{"compound": "Ba₃SrTa₂O₉", "space_group": "P6₃/m", "method": "HSE06 hybrid DFT", "calculated energy band gap [eV]": 5.81}
{"compound": "K₄Zn₃F₁₀", "space_group": "I4/mmm", "method": "HSE06 hybrid DFT", "calculated energy band gap [eV]": 6.55}
{"compound": "Na₂SiO₃", "space_group": "Cmc2₁", "method": "DD-r2SCANH", "calculated energy band gap [eV]": 8.41}
{"compound": "TeF₄", "space_group": "P2₁2₁2₁", "method": "r2SCAN meta-GGA", "calculated energy band gap [eV]": 4.80}
{"compound": "K₂Pb₂O₃", "space_group": "I2₁3", "method": "HSE06 hybrid DFT", "calculated energy band gap [eV]": 2.34}
{"compound": "ordered In₀.₂₅Al₀.₇₅Te", "space_group": "P6₃mc", "method": "r2SCAN+rVV10", "calculated energy band gap [eV]": 1.06}
{"compound": "Nb₄BeC₂", "space_group": "C2/m", "method": "r2SCAN meta-GGA", "calculated energy band gap [eV]": 0.00}
{"compound": "ZrZn₁₆Ge₁₅As₈P₂₄", "space_group": "P1", "method": "r2SCANh", "calculated energy band gap [eV]": 1.56}